DFT results

## Al2HfMoO8 [Cm]
PBEsol results
enthalpy of formation: -2.8 eV atom⁻¹

## SnSi4Ge2C3 [Cm, No. 8]
optB88-vdW results
enthalpy of formation: 0.3 eV atom⁻¹

## AlIn2Ga3Sb6 [P31m]
optB88-vdW results
remark: doubtful: it includes the strain energy of another functional's geometry
mixing energy relative to InGaSb2 and AlGaSb2 in the P3m1 structure: -2.893 meV per atom

## ZrSe2, two-dimensional crystal
PBEsol results
VBM depth below vacuum: 5.5 eV

## Hf3Nb5N8 [Pmm2, No. 25], O atom occupying a N lattice site (O_{N}) (site 2 of 4), 1 of 16 replaced
MACE-MPA-0 (machine-learned potential) results
substitutional energy: -0.8 eV

## zinc blende ZnS [F-43m, No. 216], neutral native S interstitial (S_{i}), 32-atom simulation cell
PBEsol results
max. displacement of host atoms: 1.046 Å

## Al6C3N2 [R-3m, No. 166], Si atom occupying a N lattice site (Si_{N}), 1 of 6 replaced
HSE06 results
remark: doubtful
computed largest eigenvalue gap in the neighborhood of the Fermi level: 0.679 eV
total magnetic moment per cell: 0.997 μ_B

## ordered AlP0.5As0.5(11-20) surface [R3m, No. 160], film thickness 5.9 Å
RPBE results
remark: doubtful: it includes the strain energy of another functional's geometry
surface energy γ: 0.7 J/m^2

## ordered InP0.5Sb0.5 [R3m, No. 160], neutral P vacancy (V_{P}), 28-atom simulation cell
LDA results
DOS near EF (about ±0.4 eV): 0.260 states/eV per atom

## In2AlP2As [P3m1], (11-20) surface, 8.3 Å film
r2SCAN+D3(BJ) results
electron affinity χ: 3.9 eV

## HfSTe [P3m1, No. 156]
LDA results
DOS near EF (about ±0.2 eV): 0.233 states/eV per atom
mean carrier speed at the Fermi energy: 3.953 10⁵ m/s

## MgCl2 [Pmma, No. 51], two-dimensional crystal, number of layers: 3
HSE06 results
electron affinity χ: 2.7 eV